Calculated properties

L12 AuCu3, Ag dopant on a Cu site (AgCu), 1 in 24 by PBEsol -> density of electronic states g(E) within roughly 0.4 eV on either side of the Fermi level 0.296 states/eV per atom
AlAs4BGa2 (No. 160) by SevenNet-0 (machine-learned potential) (remark: without LO-TO splitting) -> highest Γ-point phonon frequency 524 cm-1
N5Ta4V (No. 187), neutral vanadium-on-Ta antisite defect (site 2 of 2), 40-atom cell by r2SCAN -> density of electronic states g(E) within roughly 0.4 eV on either side of the Fermi level 0.084 states/eV per atom
Al3CoNi2Zr3, (10-10) slab, about 12 Å thick (on the ordered crystal's own axes), with Fe for the outermost Ni by optB88-vdW -> density of electronic states g(E) within roughly 0.2 eV on either side of the Fermi level 0.965 states/eV per atom, highest spin magnetic moment among all atomic sites 0.001 μ_B
Ge4N8SiSn (No. 216), neutral N monovacancy (VN) (next to 3 Ge and 1 Si), 28-atom cell, from the pure elements by WC (remark: doubtful: it includes the strain energy of another functional's geometry) -> formation enthalpy 3.56 eV
FO4RbS (No. 2), N dopant on an O site (NO) (site 4 of 4), 1 in 16 by r2SCAN -> ΔE_sub 1.99 eV
Co6Ge2Si (No. 189) by r2SCAN -> calculated density 8.586 g/cm³, avg. NN distance rNN 2.365 Å, unit-cell edge length a 6.592 Å, lattice constant c 2.708 Å, avg. distance from Co to its 12 NNs 2.551 Å
silicon-III, substitutional Co atom (CoSi), 1 in 64 by r2SCAN -> unit-cell edge length a 6.620 Å, average distance from the dopant site to its 4 nearest neighbors 2.248 Å, relative change in mean atomic volume -1.213 %
ditungsten boride (No. 140), Hf dopant on a W site (HfW), 1 in 16 by MVS -> density of electronic states g(E) within roughly 0.4 eV on either side of the Fermi level 0.440 states/eV per atom
FPb3Sr5 (No. 69), neutral Pb monovacancy (VPb) (9-fold site), 36-atom cell by r2SCAN -> average outward breathing displacement of the defect's nearest neighbours 0.039 Å, maximum change in position of a host atom 0.276 Å
Ge8SSe7 (Pm), Br substituting for Se (site 3 of 5), 1 in 14 by vdW-DF3-opt2 -> ΔE_sub 0.28 eV
Ag2Zr (100) (No. 139), 8.8 Å film by r2SCAN -> electron work function 3.93 eV
ordered ZrW0.5Mo1.5 (No. 166), Nb dopant on a W site (NbW), 1 in 4 by r2SCAN -> ΔE_sub 0.10 eV
B2 CuPd, Ti dopant on a Pd site (TiPd), 1 in 16 by HSE06 -> ΔE_sub -0.71 eV
Hf3N8TaZr4 (No. 166), Bi dopant on a Zr site (BiZr) (site 1 of 2), 1 in 8 by vdW-DF2 (remark: doubtful: it includes the strain energy of another functional's geometry) -> ΔE_sub 6.56 eV
GeSi10Sn3 (No. 8), neutral Ge-on-Si antisite defect (GeSi) (site 2 of 10), 42-atom cell, from the pure elements by LDA (remark: doubtful: it includes the strain energy of another functional's geometry) -> formation enthalpy -0.10 eV